DFT results

We ran r2SCAN on HSE06 geometries on S on O's site next to a vacancy of Zn in wurtzite ZnO (P63mc) (charge -1, spin 1/2, about Cs symmetry, nucleus: Zn with 3 O at 1.94 to 1.96 Å and 1 S at 2.31 Å, 2.31 Å from the atom with the most spin) (remark: this charge is never the stable one) and found that its zinc-67 nuclear quadrupole coupling constant (NQCC) is 12.3 MHz and its spin-up minus spin-down electron count in the atom's Voronoi cell is 0.019 electrons.